crystal, system, method, length of the newly formed Ge–O bond in the product [Å], length of the newly formed Ge–H bond in the product [Å]
"Ge(110), with one H on each top Ge atom", "etch step (*Ge)(*GeH)2Ge(OH) + H2O(g) → (*GeH)2Ge(OH)2 + *GeH (H2O breaking the Ge-Ge back bond), 1.36 nm² cell", r²SCAN+rVV10, 1.79, 1.54